When ordered Si0.25Ge0.75C (P-43m) is calculated with WC (remark: doubtful: it includes the strain energy of another functional's geometry), the mixing energy relative to SiC and GeC in the F-43m structure is 6.389 meV per atom.
We ran DFT-LDA on Si3GeC4 (P-43m) (remark: doubtful: it includes the strain energy of another functional's geometry) and found that its mixing energy relative to SiC and GeC in the F-43m structure is 5.438 meV per atom.